DFT results

NbV$_3$O$_{10}$ (#6); rVV10; energy of formation: -2.51 eV per atom
TaCu (#63); DFT (PBEsol); lowest optical phonon at the zone centre (negative if imaginary): 93.81 cm⁻¹; electron-phonon coupling constant λ: 0.753; electrons' mean free path at 300 K: 3.062 nm
ordered Ge$_{0.25}$Si$_{0.75}$ (#156), +2.4% biaxial strain parallel to (0001); ωB97X; theoretical smallest direct gap: 5.221 eV
ordered K$_2$S$_{0.5}$Se$_{0.5}$ (#166); DFT (r2SCAN) (remark: without LO-TO splitting); top optical phonon: 179 cm⁻¹
CaNiF$_6$ (#148), uniaxial ε_[1$\bar{1}$00] = +4.5%, ε$_⊥$ = 0; DFT (PBEsol); energy relative to the unstrained cell: 3.022 meV/atom; uniaxial stress, positive in tension: 1.593 GPa
NaAgYInI$_6$ (#146), +1% biaxial strain parallel to (0001); DFT (PBEsol); theoretical smallest direct gap: 2.252 eV
BeCdO$_2$ (#122), [100] axis strained uniaxially by -1%; MACE-MPA-0 (machine-learned potential); volume: 10.8 Å³ per atom
TiTa2C2 (Immm); WC; energy of formation: -0.70 eV per atom
CuInSb (P21/m); DFT (PBEsol) (remark: without LO-TO splitting); top optical phonon: 194 cm⁻¹
Rh$_3$Sn (#194); DFT (r2SCAN); resistivity at 300 K: 32.0 μΩ cm
V$_4$NiZn (#123); DFT (r2SCAN); volume: 12.8 Å³ per atom
CsBrCl$_2$ (#166); vdW-DF-cx; hole mass (harmonic mean over directions): 1.988 m_e; shear modulus (Hill average): 7.41 GPa; Young's modulus (Hill average): 18.57 GPa; elastic constant C11: 25.42 GPa; elastic constant C12: 8.45 GPa
LaCuSb (P63/mmc); hybrid DFT (HSE06); energy of formation: -0.96 eV per atom
Sn$_8$CSi (#82); PET-OMAD-S (machine-learned potential); energy of formation: 0.25 eV per atom
Sc$_3$AuZn$_3$Si$_2$ (#189); DFT (r2SCAN); resistivity at 300 K: 23.8 μΩ cm
Sc8Zr2ZnHg (I4/mmm), -2% uniaxial strain along [110]; hybrid DFT (HSE06); density of states within about 0.4 eV of the Fermi level: 0.970 states/eV per atom; energy relative to the unstrained cell: 2.448 meV/atom; uniaxial stress, positive in tension: -1.403 GPa
Ba2Au3Pb (Pmm2); PET-MAD-S 1.6 (machine-learned potential); energy of formation: -0.74 eV per atom
CaF2 (Pnnm); HSE06+BSE; binding energy of the lowest direct exciton: 1.772 eV; refractive index at 589 nm with excitons: 1.522 [lab value: CaF2 (Fm-3m): exciton binding energy 1 eV (single crystal, from exciton peak to conduction band bottom, spectra accuracy about 0.6 eV, X-ray emission/quantum yield spectra), refractive index 1.43 (mean index)]
TiNbO4 (I-4m2), +2% uniaxial strain along [001]; AM05; theoretical band gap: 0.00 eV
ZnSiN$_2$ (#166), [0001] axis strained uniaxially by +0.8%; DFT (PBEsol); hole mass (harmonic mean over directions): 0.665 m_e; energy relative to the unstrained cell: 0.754 meV/atom; uniaxial stress, positive in tension: 3.707 GPa
Ba2As (I4/mmm), +3% biaxial strain in the (100) plane; HSE03; density of states within about 0.2 eV of the Fermi level: 0.411 states/eV per atom; energy relative to the unstrained cell: 14.33 meV/atom; mean in-plane stress, positive in tension: 1.964 GPa
ordered MgGe$_{0.5}$Si$_{0.5}$ (#38); r²SCAN+D3(BJ); density of states within about 0.2 eV of the Fermi level: 0.311 states/eV per atom; Drude plasma energy (mean over directions): 5.614 eV; resistivity times mean free path, ρλ (mean over directions): 14.20 10⁻¹⁶ Ω m²
WRu$_2$Ni (#123), [001] axis strained uniaxially by -2%; PBEsol+DMFT; largest lasting moment of a d shell in the paramagnet: 0.078 μB; largest instantaneous moment of a d shell: 1.525 μB; mass enhancement of the quasiparticles: 1.218
FrCdI$_3$ (#221); optPBE-vdW; volume: 44.3 Å³ per atom